First-principles data

According to LDA, monoclinic SnHgPb2Se4 (space group P2/m, monoclinic) has a DOS within ~0.4 eV of E_F of 0.238 states/eV per atom. According to HSE, the neutral V_Sc defect (next to 3 Ga, 3 Sb and 8 Sc) in hexagonal Ga3Sc10Sb3 (space group P-62m, hexagonal) (supercell size: 32 atoms) has a DOS within ~0.4 eV of E_F of 0.463 states/eV per atom. According to optPBE-vdW, the neutral V_Sb defect (next to 2 Au and 8 Ti) in monoclinic AuTi10Sb5 (space group C2, monoclinic) (supercell size: 32 atoms) has a DOS within ~0.4 eV of E_F of 1.150 states/eV per atom. At the r²SCAN level, tetragonal Rh3Si (space group I4/mcm, tetragonal) shows a DOS within ~0.4 eV of E_F of 0.800 states/eV per atom. At the LDA level, the neutral V_In defect in trigonal In3PdCa3Ge2 (space group P31m, trigonal) (supercell size: 27 atoms) shows a DOS within ~0.4 eV of E_F of 0.430 states/eV per atom. At the r2SCAN+SOC level, a neutral Ca-on-La antisite in CaLaPt4 (space group F-43m) (24-atom cell) shows a DOS within ~0.4 eV of E_F of 0.581 states/eV per atom. At the OFR2 level, tetragonal ordered TiIrCoGa0.5Al0.5 (space group P-4m2, tetragonal) shows a DOS within ~0.4 eV of E_F of 0.342 states/eV per atom, a DOS spin polarization near E_F of 87.70 % and a largest single-site spin moment (m_max) of 1.047 μ_B. At the WC level, LaZrNbN3 (space group P21/m) shows a DOS within ~0.4 eV of E_F of 0.343 states/eV per atom. At the r2SCAN+SOC level, the Pt_Ir defect (11-fold site) in rhombohedral In2Ir3Zr2 (space group R-3m, rhombohedral) (8.33% Pt substitution) shows a DOS within ~0.4 eV of E_F of 0.313 states/eV per atom. At the rMS-RPBEl level, a vanadium-on-Hf substitution in cubic PtFe4Hf (space group F-43m, cubic) (1 out of 4) (remark: doubtful) shows a DOS within ~0.4 eV of E_F of 0.826 states/eV per atom, a DOS spin polarization near E_F of -27.67 %, a total spin magnetic moment of the cell of 31.73 μ_B and a largest single-site spin moment (m_max) of 2.181 μ_B. At the r2SCAN+rVV10 level, the neutral Mo_Te defect (site 1 of 4) in monoclinic Mo3TiTe8 (space group Cm, monoclinic) (supercell size: 24 atoms) shows a DOS within ~0.4 eV of E_F of 0.295 states/eV per atom. According to rev-vdW-DF2, monoclinic ordered NbSnTe1.5S1.5Se (space group Cm, monoclinic) has a DOS within ~0.4 eV of E_F of 0.433 states/eV per atom and a mixing enthalpy with respect to Pm NbSnS3Se and Pm NbSnTe3Se of 6.618 meV atom⁻¹.